Formula	Space group	Functional	Result
NaAs4O6Br	C2/m, #12	r2SCAN+rVV10	decomposition energy ΔE_d (compound minus competing phases) 20 meV atom⁻¹
ZnGeSbP	Cc, #9	r2SCAN+rVV10	decomposition energy ΔE_d (compound minus competing phases) 37 meV atom⁻¹
Ca4MgSi2N6	C2/m, #12	r²SCAN	decomposition energy ΔE_d (compound minus competing phases) -6 meV atom⁻¹
MgSnF4	P-1	r2SCAN+rVV10	decomposition energy ΔE_d (compound minus competing phases) 20 meV atom⁻¹
Yb-Ag compound YbAg5	F-43m, #216	r²SCAN	decomposition energy ΔE_d (compound minus competing phases) 10 meV atom⁻¹; DOS at the Fermi level 0.54 per eV per atom
Na-In-Sn compound NaIn2Sn	P4/mmm, #123	r²SCAN	decomposition energy ΔE_d (compound minus competing phases) 88 meV atom⁻¹
MgZnNBr	I2_12_12_1, #24	r²SCAN	decomposition energy ΔE_d (compound minus competing phases) 54 meV atom⁻¹
Zr3AsTe3	P6_3/m, #176	r2SCAN+rVV10	decomposition energy ΔE_d (compound minus competing phases) 16 meV atom⁻¹; DOS at the Fermi level 0.52 per eV per atom
In2ZrBr3Cl3	R3, #146	r2SCAN+rVV10	decomposition energy ΔE_d (compound minus competing phases) 8 meV atom⁻¹
B2 VTc	-	r²SCAN	decomposition energy ΔE_d (compound minus competing phases) -96 meV atom⁻¹; DOS at the Fermi level 0.32 per eV per atom
LiGe2As3	Cc, #9	r²SCAN	decomposition energy ΔE_d (compound minus competing phases) 33 meV atom⁻¹
YbZnGaH	P4/nmm	r²SCAN	decomposition energy ΔE_d (compound minus competing phases) 38 meV atom⁻¹; DOS at the Fermi level 0.57 per eV per atom
K2Li2(SeO3)(SeO4)	Pc, #7	r²SCAN	decomposition energy ΔE_d (compound minus competing phases) 39 meV atom⁻¹
BaSrNb2O6	P4/mmm	r²SCAN	decomposition energy ΔE_d (compound minus competing phases) 0 meV atom⁻¹
LaNiC2	Amm2	r²SCAN	decomposition energy ΔE_d (compound minus competing phases) -33 meV atom⁻¹; DOS at the Fermi level 0.51 per eV per atom
Ti2B2N	R-3m, #166	r2SCAN+rVV10	decomposition energy ΔE_d (compound minus competing phases) 73 meV atom⁻¹; DOS at the Fermi level 0.33 per eV per atom
BeSn(BO3)F	P3, #143	r2SCAN+rVV10	decomposition energy ΔE_d (compound minus competing phases) 43 meV atom⁻¹
W-Tc-Sn compound WTc2Sn	Fm-3m, #225	r²SCAN	decomposition energy ΔE_d (compound minus competing phases) 23 meV atom⁻¹; DOS at the Fermi level 0.24 per eV per atom
ZnAu2O4 (zinc gold oxide)	C2/c, #15	r²SCAN	decomposition energy ΔE_d (compound minus competing phases) 9 meV atom⁻¹